Computed values

Within PBEsol on r²SCAN+rVV10 geometries, a slab model of the tetragonal Hf₀.₅Zr₀.₅O₂ (100) surface (P42/nmc, free-standing, 8 cation layers) (indexed with a = 3.6 Å, b = 3.6 Å, c = 5.2 Å, Hf and Zr on alternating planes, each surface with 2 × (2 F in place of one O) per 37 Å²) (remark: not checked against measurements; it may have no barrier to the lower form; only metastable) is found to have a surface energy (mean of both faces, relative to the crystal and free HF and H2O at 0 K) of -0.39 J/m², an energy relative to the bulk monoclinic (P21/c) phase and free HF and H2O at 0 K of -6.0 meV per cation and a magnitude of the difference between its faces' vacuum levels of 0.00 eV.